With TASK on r2SCAN geometries, we obtain for β-Ga₂O₃ (space group C2/m) doped with 6.3×10²⁰ cm⁻³ V substituting for 1.67% of the Ga (periodic array of neutral dopants, site beside 6 O, at the undoped r2SCAN lattice, no spin-orbit coupling) (remark: not checked against measurements) a mean energy of the second-lowest minority-spin vanadium d level in the conduction band above the valence band maximum of 6.38 eV, a minimum of the second-lowest minority-spin V d-derived conduction-band level relative to the valence band maximum of 6.18 eV, a top of the second-lowest minority-spin V d level in the conduction band above the valence band edge of 6.63 eV, an occupation of the second-lowest minority-spin V d level in the CB of 0.0 % and a V weight of the second-lowest minority-spin V d state in the conduction band of 67 %.